Computed values

monoclinic CsThTe2Br [P21/m]; r2SCAN+rVV10; DOS effective mass md* of the conduction band: 1.6 m0; 300 K effective density of conduction-band states NC: 5.2e+19 cm^-3; ΔE to next CB: 0.31 eV; effective mass of holes: 1.4 m0; hole DOS mass mdh: 2.4 m0; effective DOS Nv (T = 300 K): 9.2e+19 cm^-3
monoclinic H5IO6 [P21/c]; r2SCAN+rVV10; DOS effective mass md* of the conduction band: 0.67 m0; 300 K effective density of conduction-band states NC: 1.4e+19 cm^-3; ΔE to next CB: 0.24 eV; effective mass of holes: 13 m0; hole DOS mass mdh: 14 m0; effective DOS Nv (T = 300 K): 1.3e+21 cm^-3
tetragonal potassium zinc chloride K3ZnCl5 [I4/mcm]; r2SCAN+rVV10; DOS effective mass md* of the conduction band: 0.47 m0; 300 K effective density of conduction-band states NC: 8.2e+18 cm^-3; ΔE to next CB: 1.38 eV; effective mass of holes: 5.1 m0; hole DOS mass mdh: 3.9 m0; effective DOS Nv (T = 300 K): 1.9e+20 cm^-3
trigonal sodium lanthanum magnesium hydride NaLaMgH6 [P3]; r²SCAN; DOS effective mass md* of the conduction band: 4.9 m0; 300 K effective density of conduction-band states NC: 2.8e+20 cm^-3; ΔE to next CB: 0.30 eV; effective mass of holes: 0.93 m0; hole DOS mass mdh: 3.5 m0; effective DOS Nv (T = 300 K): 1.7e+20 cm^-3